Relaxed structures from a DFT study of interstitial H near the interface of HfO2 on In-terminated InAs(001)

They can include metastable forms and reference structures, such as a clean host or a free molecule. Learned potentials proposed many of the starting structures, and made any amorphous part.

A periodic cell (As40H3Hf42In48O95, charge +1), relaxed in r2SCAN:
228
Lattice="12.2171 0 0 0 12.2171 0 -0.5656 0.4822 28.2393" pbc="T T T"
O 0.909 0.728 0.058
In 5.89 3.254 0.226
In 12.082 2.748 0.29
In 8.632 6.887 0.395
In 9.29 11.905 0.467
In 2.868 0.087 0.777
In 2.78 6.519 0.75
As 10.683 7.952 1.605
As 1.242 4.63 1.724
As 7.395 4.893 1.695
As 7.367 10.775 1.791
As 10.389 1.61 1.858
As 4.582 1.664 1.94
As 4.553 8.019 1.858
As 1.311 10.662 2.049
In 11.936 6.228 3.208
In 9.053 9.284 3.247
In 2.927 3.243 3.265
In 8.885 3.304 3.262
In 6.01 0.106 3.444
In 12.024 0.129 3.377
In 5.935 6.333 3.36
In 2.933 9.265 3.512
As 1.391 1.703 4.808
As 10.482 4.726 4.818
As 4.389 4.784 4.846
As 1.312 7.666 4.836
As 7.502 1.718 4.883
As 7.527 7.816 4.85
As 10.476 10.831 4.875
As 4.461 10.84 4.97
In 12.076 3.219 6.328
In 12.06 9.283 6.33
In 2.882 0.184 6.379
In 9.009 0.167 6.411
In 5.928 3.24 6.35
In 2.854 6.244 6.419
In 9 6.261 6.371
In 6.011 9.306 6.433
As 4.404 1.721 7.892
As 10.587 1.68 7.887
As 7.449 4.762 7.891
As 4.43 7.776 7.905
As 10.549 7.768 7.889
As 1.4 10.796 7.864
As 1.32 4.744 7.952
As 7.526 10.834 7.971
In 9.053 3.255 9.333
In 2.901 3.244 9.431
In 5.936 6.271 9.45
In 2.93 9.308 9.442
In -0.128 12.308 9.377
In 5.91 12.371 9.383
In -0.158 6.324 9.492
In 9.061 9.254 9.466
As 7.502 1.721 10.79
As 1.378 1.654 10.882
As 4.362 4.818 10.997
As 10.465 4.802 10.961
As 1.398 7.838 11.043
As 7.473 7.766 11.009
As 10.699 10.702 10.956
As 4.474 10.815 10.972
In 8.96 12.234 12.136
In -0.146 3.24 12.314
In 6.024 3.276 12.303
In 2.905 12.366 12.402
In 2.875 6.34 12.631
In 8.977 6.29 12.599
In 6.022 9.331 12.57
In 0.03 9.363 12.739
As 10.467 1.584 13.584
As 4.568 1.677 13.739
As 7.814 10.749 13.912
As 1.347 4.606 13.998
As 7.326 4.736 14.105
As 10.635 7.687 14.152
As 4.371 7.951 14.174
As 1.59 11.021 14.233
In 8.955 2.971 15.117
In 6.034 12.22 15.052
In -0.282 0.371 15.319
In 3.168 3.196 15.286
In 11.738 5.695 15.52
In 5.589 6.111 15.579
In 9.462 9.378 15.772
O 10.289 4.252 16.041
In 3.248 9.668 15.953
O 11.101 10.775 16.02
O 3.835 5.015 16.078
O 5.159 10.766 16.226
O 2.533 1.719 16.533
O 6.657 1.38 16.604
H 7.635 1.485 16.727
O -0.313 1.878 16.871
H 8.161 9.346 16.902
O 9.189 1.893 17.109
O 1.565 9.202 17.322
O 10.855 8.364 17.538
O 11.802 5.437 17.698
O 5.587 6.327 17.723
O 8.403 6.564 17.661
Hf -0.248 10.114 17.729
Hf 10.658 3.292 17.797
O 4.122 9.061 17.846
Hf 1.37 1.703 18.026
O 4.787 3.354 17.977
Hf 3.888 5.187 18.14
Hf 5.67 10.38 18.188
O 0.777 11.904 18.257
Hf 5.744 1.804 18.45
Hf 10.209 6.748 18.502
O 7.509 11.432 18.541
O 4.807 12.255 18.536
O 2.266 3.835 18.61
O 10.094 10.923 18.56
O 2.295 6.495 18.747
Hf 9.076 0.515 18.785
Hf 7.061 6.837 19.025
O 6.911 8.912 18.999
O 9.715 4.622 19.122
Hf 2.571 8.645 19.097
O 0.048 3.141 19.17
O 7.513 2.022 19.334
Hf 0.736 5.215 19.439
O 10.01 2.147 19.607
O 2.473 1.189 19.68
O 0.422 9.619 19.673
Hf 8.631 9.989 19.718
O 2.87 10.532 19.839
O 9.023 7.809 19.864
O 11.735 6.879 19.985
O 4.286 4.906 20.112
O 7.205 5.089 20.084
O 4.366 7.841 20.177
Hf 8.438 3.522 20.321
O 5.317 10.44 20.262
O 4.872 1.936 20.417
Hf 3.165 3.143 20.444
Hf 1.2 11.529 20.378
Hf 4.187 12.079 20.503
O 11.708 12.559 20.542
O 9.009 11.892 20.687
O 2.058 4.971 21.034
Hf 11.515 2.407 21.075
O 1.832 7.872 21.114
O 10.208 9.578 21.236
Hf -0.062 8.451 21.285
O -0.321 4.529 21.413
Hf 3.448 6.491 21.412
O 6.881 7.324 21.468
Hf 5.597 8.902 21.513
O 1.33 2.57 21.708
O 7.663 9.802 21.695
O 2.607 12.194 21.857
O 5.801 12.397 21.864
O 9.701 3.241 21.97
O 6.94 3.299 22.022
O 8.858 5.871 22.034
Hf 8.865 7.989 22.016
Hf 10.566 11.547 22.073
O 0.38 10.479 22.162
Hf 6.888 5.318 22.34
O 3.718 2.968 22.414
O 4.989 5.659 22.512
Hf 5.487 1.984 22.618
O 10.833 7.47 22.643
O 11.236 1.216 22.7
Hf 10.532 5.125 22.813
O 4.187 8.088 22.768
Hf 1.37 4.523 22.938
O 5.562 10.139 23.226
Hf 7.139 11.432 23.155
Hf 2.294 1.463 23.266
O 2.718 5.898 23.332
O 9.014 12.328 23.325
O 0.046 5.702 23.849
Hf 9.838 1.966 23.969
O 8.584 8.077 23.973
O 10.816 10.68 24.034
O 4.053 1.027 24.091
O 6.664 1.077 24.088
O 11.089 3.546 24.117
O 1.79 3.164 24.326
O 6.822 5.351 24.348
O 0.993 0.426 24.368
Hf 4.524 6.154 24.441
Hf 0.696 10.6 24.378
Hf 4.242 9.27 24.553
O 9.8 5.751 24.677
O 0.355 8.594 24.691
O 2.716 10.583 24.733
Hf 10.571 7.827 24.813
O 8.38 3.035 24.873
O 7.77 10.572 24.94
O 5.751 7.835 25.048
O 3.183 7.657 25.259
O 4.109 4.532 25.404
O 10.624 0.968 25.52
Hf 11.548 4.82 25.737
Hf 7.459 8.617 25.714
Hf 9.622 11.224 25.69
Hf 8.237 4.883 25.895
Hf 7.003 1.832 25.951
O 9.702 9.15 26.04
O 5.049 10.44 26.049
Hf 3.904 12.252 26.01
Hf 1.336 7.374 26.094
O 1.351 5.339 26.177
Hf 0.33 1.01 26.311
Hf 2.523 3.672 26.298
O 11.507 6.83 26.268
O 0.169 11.111 26.321
O 2.414 1.457 26.467
O 0.231 3.128 26.589
O 8.081 6.782 26.589
O 8.219 0.496 26.65
O 5.275 1.266 26.682
O 6.893 3.645 26.962
O 9.992 4.364 26.965
H 2.893 6.707 27.39
O 1.024 8.453 27.735
O 6.936 8.92 27.657
O 10.082 11.186 27.694
O 3.495 11.491 27.86
O 3.368 4.067 27.986
In -0.407 10.004 28.187
In 5.18 10.106 28.218

A periodic cell (As40H3Hf42In48O95, charge +1), relaxed in r2SCAN:
228
Lattice="12.2171 0 0 0 12.2171 0 -0.5656 0.4822 28.2393" pbc="T T T"
O 0.904 0.739 0.053
In 5.902 3.259 0.218
In 12.064 2.754 0.26
In 8.623 6.88 0.415
In 9.304 11.903 0.445
In 2.871 0.092 0.762
In 2.772 6.523 0.761
As 10.671 7.964 1.609
As 1.22 4.633 1.715
As 7.378 4.896 1.708
As 10.377 1.619 1.847
As 7.366 10.792 1.78
As 4.572 1.675 1.933
As 4.537 8.033 1.867
As 1.303 10.678 2.042
In 11.912 6.228 3.205
In 9.031 9.291 3.246
In 2.901 3.242 3.255
In 8.861 3.298 3.267
In 5.987 0.11 3.437
In 12.005 0.135 3.368
In 5.907 6.337 3.366
In 2.905 9.272 3.516
As 1.36 1.711 4.808
As 10.446 4.737 4.821
As 4.351 4.788 4.842
As 1.274 7.677 4.837
As 7.458 1.73 4.891
As 7.495 7.828 4.851
As 10.449 10.843 4.87
As 4.429 10.855 4.971
In 12.031 3.22 6.323
In 12.014 9.287 6.334
In 2.846 0.194 6.385
In 8.972 0.175 6.402
In 5.872 3.246 6.364
In 2.811 6.246 6.412
In 8.956 6.27 6.378
In 5.973 9.316 6.43
As 4.34 1.74 7.921
As 10.535 1.69 7.889
As 1.265 4.754 7.941
As 7.391 4.779 7.9
As 4.38 7.787 7.894
As 10.492 7.787 7.904
As 1.351 10.806 7.865
As 7.483 10.853 7.964
In 8.986 3.258 9.334
In 5.876 0.172 9.383
In 2.879 9.31 9.435
In -0.188 12.308 9.377
In 2.802 3.252 9.455
In 5.869 6.291 9.456
In 11.997 6.315 9.485
In 9.001 9.283 9.478
As 7.459 1.723 10.812
As 1.254 1.674 10.916
As 4.431 10.82 10.95
As 4.272 4.842 10.996
As 10.401 4.805 10.962
As 1.33 7.84 11.03
As 7.398 7.805 11.013
As 10.639 10.723 10.984
In 8.955 12.285 12.203
In 5.952 3.305 12.274
In 2.852 12.377 12.342
In 11.892 3.195 12.39
In 2.768 6.344 12.642
In 8.928 6.332 12.566
In 5.953 9.364 12.596
In -0.039 9.339 12.737
As 4.491 1.69 13.685
As 10.226 1.68 13.805
As 7.725 10.813 13.943
As 1.203 4.604 14.017
As 7.278 4.779 14.04
As 10.548 7.685 14.191
As 4.271 7.983 14.162
As 1.569 11.014 14.184
In 6.014 12.378 15.121
In -0.222 0.41 15.241
In 3.061 3.188 15.223
In 8.417 2.862 15.405
In 11.466 5.537 15.5
In 5.56 6.134 15.474
In 9.41 9.491 15.733
O 3.891 4.931 16.045
In 3.243 9.733 15.955
O 11.058 10.885 16.078
O 10.001 4.119 16.165
O 5.166 10.83 16.227
O 6.7 1.771 16.418
H 9.921 1.079 16.526
O 2.606 1.71 16.551
O -0.238 1.967 16.828
H 8.22 9.388 16.983
O 9.389 1.579 17.158
O 1.561 9.29 17.31
O 5.603 6.351 17.625
O 8.424 6.549 17.644
O 10.884 8.382 17.57
O 11.753 5.333 17.684
Hf -0.267 10.141 17.747
O 4.125 9.074 17.817
Hf 10.726 3.297 17.871
Hf 1.418 1.707 18.035
Hf 3.843 5.316 18.052
Hf 5.68 10.381 18.181
Hf 5.857 1.849 18.269
O 4.687 3.376 18.269
O 0.777 11.959 18.306
O 2.271 3.945 18.531
Hf 10.227 6.745 18.493
O 4.921 12.318 18.473
O 7.532 11.402 18.598
O 2.272 6.565 18.683
O 10.11 10.901 18.676
Hf 9.084 0.448 19.003
Hf 7.056 6.798 18.98
O 6.887 8.877 19.009
Hf 2.567 8.7 19.089
O 7.592 2.06 19.241
O 0.116 3.119 19.214
O 9.739 4.637 19.171
Hf 0.774 5.189 19.457
O 10.034 2.174 19.606
O 2.609 1.332 19.658
O 0.454 9.624 19.683
Hf 8.616 9.906 19.738
O 2.877 10.625 19.739
O 9.012 7.777 19.858
O 4.357 5.147 20.021
O 11.752 6.883 19.954
O 7.206 5.077 20.059
Hf 3.486 3.242 20.209
O 4.317 7.933 20.177
O 5.31 10.473 20.232
Hf 8.459 3.543 20.338
O 5.072 1.924 20.395
Hf 1.2 11.509 20.419
Hf 4.227 12.157 20.441
O 11.685 12.528 20.563
O 8.96 11.861 20.845
O 2.144 4.91 20.984
Hf 11.532 2.381 21.122
O 1.827 7.862 21.113
Hf -0.069 8.421 21.277
O 10.206 9.535 21.253
O -0.295 4.561 21.386
Hf 3.461 6.522 21.413
O 6.864 7.302 21.479
Hf 5.605 8.916 21.487
O 7.66 9.755 21.674
O 1.204 2.525 21.838
O 2.636 12.192 21.81
O 5.802 12.365 21.881
O 9.73 3.233 21.984
O 6.975 3.3 22.024
O 8.87 5.835 22.02
Hf 8.863 7.94 22.026
Hf 10.584 11.498 22.145
O 3.722 2.913 22.247
O 0.388 10.464 22.173
Hf 6.888 5.314 22.351
O 4.978 5.597 22.508
Hf 5.505 1.974 22.588
O 10.848 7.435 22.642
O 11.179 1.164 22.719
Hf 10.557 5.1 22.813
O 4.232 8.062 22.769
Hf 1.411 4.48 22.885
Hf 7.153 11.425 23.149
Hf 2.319 1.465 23.229
O 5.584 10.123 23.215
O 2.719 5.9 23.311
O 9.046 12.247 23.472
O 0.081 5.647 23.836
Hf 9.848 1.949 24.014
O 8.597 8.059 23.973
O 4.091 1.069 24.079
O 6.699 1.068 24.07
O 11.106 3.516 24.124
O 10.854 10.617 24.069
O 1.012 0.428 24.344
O 1.891 3.177 24.313
O 6.847 5.362 24.348
Hf 4.521 6.153 24.428
Hf 0.743 10.594 24.405
Hf 4.277 9.266 24.554
O 9.826 5.745 24.674
O 0.385 8.585 24.69
O 2.76 10.597 24.704
Hf 10.593 7.833 24.811
O 8.382 3.038 24.87
O 7.741 10.533 24.949
O 5.761 7.822 25.058
O 3.191 7.666 25.249
O 4.135 4.545 25.412
O 10.649 0.954 25.548
Hf 11.586 4.817 25.72
Hf 7.471 8.589 25.731
Hf 9.592 11.21 25.654
Hf 7.002 1.834 25.938
Hf 8.261 4.878 25.895
O 9.696 9.138 26.039
Hf 3.918 12.258 25.995
Hf 1.356 7.374 26.101
O 5.056 10.441 26.051
O 1.375 5.345 26.184
Hf 0.357 1.006 26.309
Hf 2.541 3.673 26.293
O 11.527 6.827 26.255
O 0.262 11.11 26.339
O 2.434 1.454 26.472
O 8.216 0.497 26.632
O 0.269 3.128 26.57
O 8.1 6.764 26.611
O 5.282 1.27 26.681
O 6.912 3.644 26.963
O 10.025 4.344 26.956
H 2.906 6.723 27.404
O 1.022 8.454 27.74
O 6.927 8.905 27.665
O 10.092 11.187 27.66
O 3.503 11.497 27.848
O 3.383 4.075 27.984
In -0.403 10.012 28.182
In 5.179 10.11 28.219

A periodic cell (As40H3Hf42In48O95, charge +1), relaxed in r2SCAN:
228
Lattice="12.2171 0 0 0 12.2171 0 -0.5656 0.4822 28.2393" pbc="T T T"
O 0.903 0.741 0.045
In 5.903 3.266 0.228
In 12.059 2.761 0.26
In 8.616 6.88 0.416
In 9.289 11.903 0.458
In 2.86 0.088 0.774
In 2.76 6.526 0.765
As 10.659 7.962 1.615
As 1.211 4.634 1.718
As 7.375 4.899 1.718
As 10.37 1.623 1.844
As 7.351 10.79 1.787
As 4.561 1.677 1.935
As 4.527 8.035 1.868
As 1.289 10.678 2.051
In 11.899 6.225 3.211
In 2.889 3.239 3.261
In 8.855 3.291 3.278
In 9.011 9.283 3.253
In 5.968 0.108 3.445
In 11.988 0.139 3.376
In 5.893 6.338 3.372
In 2.893 9.268 3.523
As 1.346 1.711 4.816
As 10.436 4.732 4.828
As 4.336 4.787 4.844
As 1.262 7.671 4.84
As 7.447 1.721 4.896
As 7.474 7.827 4.864
As 10.428 10.84 4.867
As 4.414 10.851 4.98
In 12.019 3.219 6.339
In 11.995 9.285 6.327
In 2.824 0.185 6.394
In 8.946 0.153 6.415
In 5.859 3.243 6.362
In 2.795 6.238 6.42
In 8.937 6.259 6.382
In 5.947 9.31 6.452
As 4.325 1.736 7.913
As 10.519 1.671 7.882
As 7.373 4.77 7.901
As 4.348 7.779 7.915
As 10.476 7.783 7.895
As 1.324 10.793 7.868
As 1.254 4.754 7.962
As 7.463 10.834 7.991
In 8.966 3.231 9.324
In 5.842 0.167 9.392
In 12.004 12.295 9.382
In 2.805 3.246 9.463
In 5.856 6.285 9.464
In 11.98 6.334 9.492
In 8.98 9.239 9.498
In 2.825 9.288 9.457
As 7.429 1.721 10.809
As 1.25 1.656 10.9
As 10.381 4.797 10.927
As 4.384 10.806 10.941
As 4.269 4.838 11.011
As 7.376 7.774 11.044
As 10.591 10.726 10.986
As 1.264 7.856 11.098
In 8.842 12.221 12.217
In 11.894 3.205 12.337
In 5.947 3.297 12.302
In 2.824 12.36 12.355
In 8.85 6.204 12.574
In 2.76 6.342 12.647
In 5.96 9.419 12.59
In -0.106 9.422 12.793
As 4.498 1.647 13.679
As 10.21 1.684 13.694
As 1.254 4.539 13.999
As 7.765 10.705 14.001
As 7.309 4.649 14.14
As 4.285 7.975 14.15
As 10.528 7.532 14.171
As 1.527 11.065 14.249
In 6.052 12.318 15.07
In -0.225 0.618 15.211
In 3.118 3.156 15.236
In 5.566 6.101 15.445
In 8.538 2.687 15.493
In 11.547 5.454 15.495
In 3.257 9.719 15.94
O 3.912 4.916 16.07
In 9.165 8.437 16.149
O 11.081 11.05 16.075
O 10.043 4.134 16.162
O 5.15 10.826 16.229
H 10.148 11.242 16.232
O 6.721 1.675 16.433
O 2.759 1.707 16.629
O -0.076 2.105 16.757
H 8.072 9.561 16.833
O 9.493 1.652 17.181
O 1.556 9.269 17.314
O 8.501 6.757 17.527
O 5.671 6.346 17.632
O 10.873 8.354 17.551
O 11.816 5.364 17.697
Hf 10.727 3.217 17.828
O 4.137 9.06 17.816
Hf -0.223 10.155 17.778
Hf 1.485 1.715 18.037
Hf 3.911 5.31 18.073
Hf 5.853 1.816 18.25
Hf 5.683 10.392 18.168
O 4.732 3.379 18.291
O 0.792 11.96 18.281
O 7.53 11.426 18.542
O 4.9 12.298 18.493
O 2.309 3.921 18.553
Hf 10.311 6.663 18.583
O 10.103 10.888 18.57
O 2.323 6.545 18.697
Hf 9.08 0.522 18.821
Hf 7.109 6.853 18.978
O 6.929 8.905 18.993
O 9.728 4.656 19.117
Hf 2.598 8.684 19.09
O 7.566 2.057 19.249
O 0.126 3.094 19.21
Hf 0.817 5.15 19.44
O 10.026 2.178 19.641
O 2.605 1.3 19.695
O 0.428 9.648 19.672
Hf 8.64 9.987 19.743
O 2.887 10.603 19.756
O 9.039 7.766 19.854
O 7.253 5.119 20.027
O 11.797 6.896 19.967
O 4.385 5.128 20.052
Hf 3.509 3.237 20.236
O 4.352 7.924 20.175
O 5.334 10.465 20.237
Hf 8.456 3.532 20.324
O 5.069 1.904 20.415
Hf 1.235 11.538 20.426
Hf 4.248 12.142 20.466
O 11.727 12.545 20.557
O 9.021 11.866 20.735
O 2.162 4.919 20.993
Hf 11.545 2.397 21.114
O 1.851 7.895 21.1
O 10.226 9.55 21.227
Hf -0.042 8.462 21.306
O -0.286 4.565 21.372
Hf 3.472 6.53 21.416
O 6.885 7.323 21.445
Hf 5.618 8.925 21.503
O 7.679 9.786 21.696
O 1.231 2.537 21.835
O 2.658 12.184 21.837
O 5.814 12.363 21.903
O 6.977 3.321 21.995
O 9.727 3.26 21.98
O 8.885 5.867 22.023
Hf 8.882 7.973 22.016
Hf 10.576 11.531 22.097
O 0.408 10.468 22.161
O 3.746 2.934 22.271
Hf 6.908 5.334 22.339
O 5.003 5.638 22.511
Hf 5.52 1.978 22.597
O 10.866 7.463 22.636
O 11.188 1.181 22.706
Hf 10.565 5.111 22.806
O 4.224 8.083 22.768
Hf 1.421 4.487 22.886
Hf 2.329 1.475 23.239
O 5.589 10.123 23.233
Hf 7.153 11.43 23.185
O 2.733 5.906 23.312
O 9.036 12.278 23.397
O 0.088 5.657 23.825
Hf 9.843 1.96 23.992
O 8.607 8.075 23.968
O 10.844 10.639 24.041
O 4.102 1.074 24.085
O 6.708 1.084 24.087
O 11.109 3.525 24.115
O 1.014 0.439 24.342
O 1.896 3.187 24.315
O 6.866 5.368 24.334
Hf 4.531 6.163 24.433
Hf 0.728 10.609 24.399
Hf 4.268 9.276 24.561
O 9.835 5.755 24.666
O 0.389 8.595 24.681
O 2.748 10.601 24.718
Hf 10.598 7.842 24.807
O 8.388 3.047 24.872
O 7.766 10.553 24.97
O 5.768 7.832 25.056
O 3.198 7.668 25.255
O 4.146 4.551 25.412
O 10.645 0.964 25.529
Hf 11.591 4.824 25.713
Hf 7.479 8.598 25.731
Hf 9.623 11.22 25.674
Hf 8.269 4.887 25.892
Hf 7.012 1.847 25.954
O 9.717 9.146 26.041
Hf 3.922 12.271 26.005
Hf 1.358 7.384 26.101
O 5.057 10.451 26.053
O 1.379 5.352 26.176
O 11.534 6.833 26.249
Hf 0.355 1.022 26.303
Hf 2.549 3.684 26.294
O 0.212 11.12 26.324
O 2.434 1.465 26.463
O 8.23 0.509 26.641
O 0.268 3.136 26.568
O 8.107 6.775 26.605
O 5.29 1.278 26.692
O 6.919 3.661 26.966
O 10.03 4.356 26.95
H 2.895 6.73 27.407
O 1.017 8.464 27.738
O 6.926 8.908 27.662
O 10.084 11.188 27.679
O 3.495 11.503 27.849
O 3.388 4.087 27.985
In -0.413 10.011 28.191
In 5.174 10.111 28.222

A periodic cell (As40H3Hf42In48O95, charge -1), relaxed in r2SCAN:
228
Lattice="12.2171 0 0 0 12.2171 0 -0.5656 0.4822 28.2393" pbc="T T T"
O 0.854 0.726 0.031
In 12.021 2.748 0.231
In 5.896 3.238 0.192
In 8.624 6.876 0.402
In 9.295 11.897 0.431
In 2.864 0.121 0.686
In 2.762 6.513 0.758
As 10.675 7.956 1.6
As 1.209 4.617 1.703
As 7.373 4.886 1.69
As 10.367 1.607 1.848
As 7.366 10.777 1.775
As 4.569 1.662 1.92
As 4.539 8.019 1.858
As 1.321 10.69 2.002
In 2.899 3.232 3.239
In 11.915 6.219 3.199
In 9.035 9.28 3.24
In 12.013 0.12 3.348
In 8.854 3.293 3.26
In 5.981 0.093 3.427
In 5.909 6.322 3.357
In 2.901 9.273 3.489
As 1.363 1.697 4.796
As 10.449 4.725 4.815
As 4.355 4.77 4.834
As 1.282 7.671 4.824
As 7.5 7.812 4.844
As 7.458 1.714 4.878
As 10.457 10.833 4.861
As 4.43 10.835 4.964
In 12.039 3.208 6.321
In 12.021 9.276 6.331
In 2.846 0.176 6.38
In 8.982 0.171 6.399
In 5.872 3.221 6.362
In 2.821 6.238 6.404
In 8.966 6.259 6.38
In 5.975 9.295 6.43
As 4.337 1.716 7.918
As 10.56 1.668 7.888
As 1.282 4.741 7.933
As 7.406 4.747 7.883
As 4.389 7.765 7.899
As 10.505 7.776 7.901
As 1.36 10.787 7.865
As 7.481 10.85 7.947
In 9.007 3.237 9.336
In -0.157 12.297 9.403
In 5.863 12.359 9.397
In 2.806 3.229 9.466
In 5.883 6.246 9.453
In 12.023 6.308 9.49
In 2.884 9.289 9.45
In 9.015 9.297 9.467
As 7.461 1.699 10.787
As 10.434 4.787 10.945
As 1.287 1.654 10.952
As 4.295 4.794 10.998
As 7.411 7.797 10.952
As 10.653 10.719 10.987
As 4.416 10.798 10.975
As 1.347 7.823 11.05
In 8.937 12.265 12.211
In 6.011 3.293 12.302
In 11.878 3.152 12.419
In 2.877 12.365 12.437
In 8.961 6.358 12.515
In 5.922 9.269 12.587
In 2.799 6.303 12.654
In 0.005 9.371 12.767
As 4.616 1.629 13.743
As 10.132 1.72 13.803
As 7.751 10.669 13.865
As 1.253 4.544 14.011
As 7.387 4.805 13.96
As 10.62 7.648 14.155
As 4.312 7.859 14.207
As 1.508 11.065 14.259
In 6.058 12.159 15.133
In 3.128 3.136 15.226
In 11.768 0.422 15.311
In 8.465 2.972 15.549
In 11.58 5.552 15.534
In 5.654 5.967 15.53
In 9.437 9.365 15.75
In 3.205 9.621 15.944
O 11.058 10.778 16.043
O 3.912 4.877 16.081
O 10.106 4.184 16.16
O 5.095 10.653 16.185
H 6.705 0.654 16.633
O 2.697 1.692 16.587
O 6.775 3.013 16.722
O -0.169 1.995 16.776
H 8.157 9.31 16.904
O 9.391 1.675 17.206
O 1.547 9.222 17.312
O 10.857 8.352 17.562
O 11.795 5.4 17.701
O 5.604 6.298 17.664
O 8.418 6.538 17.654
Hf -0.272 10.12 17.749
Hf 10.677 3.186 17.835
O 4.119 9.018 17.841
Hf 1.436 1.694 18.007
Hf 5.917 1.96 18.126
Hf 3.843 5.266 18.095
Hf 5.674 10.37 18.159
O 0.771 11.939 18.266
O 4.551 3.314 18.393
Hf 10.223 6.706 18.5
O 4.98 12.32 18.461
O 2.213 3.923 18.554
O 10.129 10.881 18.637
O 7.555 11.321 18.556
O 2.279 6.534 18.71
Hf 9.058 0.477 18.814
Hf 7.059 6.788 18.999
O 6.887 8.856 19.013
Hf 2.575 8.67 19.091
O 0.071 3.07 19.201
O 9.731 4.571 19.154
O 7.519 1.952 19.336
Hf 0.741 5.16 19.446
O 2.562 1.262 19.663
O 10.007 2.099 19.669
O 0.463 9.621 19.681
Hf 8.633 9.934 19.726
O 2.901 10.604 19.719
O 9.02 7.762 19.871
O 11.739 6.873 19.983
O 4.331 5.115 20.072
O 7.222 5.055 20.094
O 4.331 7.901 20.196
O 5.327 10.45 20.227
Hf 3.415 3.202 20.253
Hf 8.442 3.466 20.326
Hf 1.25 11.523 20.391
Hf 4.276 12.157 20.39
O 5.006 1.921 20.471
O 11.734 12.519 20.572
O 8.996 11.829 20.774
O 2.113 4.93 21.002
Hf 11.53 2.37 21.101
O 1.836 7.864 21.129
Hf -0.061 8.42 21.27
O 10.229 9.524 21.256
O -0.305 4.526 21.392
Hf 3.451 6.509 21.424
O 6.873 7.297 21.475
Hf 5.61 8.905 21.481
O 7.672 9.749 21.689
O 1.249 2.525 21.791
O 2.676 12.182 21.812
O 5.829 12.349 21.87
O 9.711 3.225 21.998
O 6.97 3.283 22.041
Hf 8.875 7.948 22.015
O 8.874 5.851 22.057
Hf 10.584 11.506 22.078
O 0.418 10.465 22.172
O 3.714 2.954 22.318
Hf 6.897 5.303 22.324
O 4.996 5.621 22.524
Hf 5.492 1.968 22.571
O 11.201 1.166 22.715
O 10.857 7.436 22.657
Hf 10.559 5.094 22.808
O 4.224 8.069 22.779
Hf 1.42 4.461 22.891
Hf 7.165 11.415 23.111
Hf 2.327 1.448 23.202
O 5.597 10.114 23.222
O 2.73 5.877 23.337
O 9.049 12.254 23.428
O 0.087 5.636 23.832
Hf 9.832 1.949 23.966
O 8.606 8.056 23.98
O 10.851 10.614 24.043
O 4.081 1.045 24.09
O 6.7 1.06 24.065
O 11.099 3.513 24.128
O 1.034 0.421 24.35
O 1.865 3.144 24.327
O 6.857 5.35 24.349
Hf 4.534 6.143 24.436
Hf 0.735 10.588 24.358
Hf 4.278 9.259 24.542
O 9.832 5.737 24.683
O 0.394 8.583 24.69
O 2.753 10.577 24.713
Hf 10.597 7.828 24.803
O 8.39 3.033 24.878
O 7.763 10.535 24.941
O 5.769 7.819 25.063
O 3.204 7.656 25.264
O 4.142 4.532 25.427
O 10.636 0.957 25.521
Hf 9.609 11.208 25.631
Hf 11.59 4.811 25.713
Hf 7.482 8.596 25.712
Hf 6.999 1.823 25.919
Hf 8.252 4.878 25.874
O 9.716 9.138 26.04
O 5.067 10.445 26.041
Hf 3.92 12.247 25.98
Hf 1.362 7.371 26.093
O 1.382 5.34 26.178
Hf 0.335 1.001 26.28
Hf 2.537 3.663 26.287
O 11.536 6.821 26.251
O 0.227 11.109 26.314
O 2.429 1.431 26.523
O 8.212 0.495 26.629
O 0.274 3.126 26.568
O 8.103 6.763 26.607
O 5.277 1.269 26.681
O 6.905 3.641 26.953
O 10.036 4.336 26.966
H 2.906 6.708 27.409
O 1.024 8.45 27.737
O 6.936 8.906 27.658
O 10.082 11.184 27.654
O 3.511 11.475 27.843
O 3.368 4.057 27.991
In -0.406 10.015 28.151
In 5.182 10.102 28.202
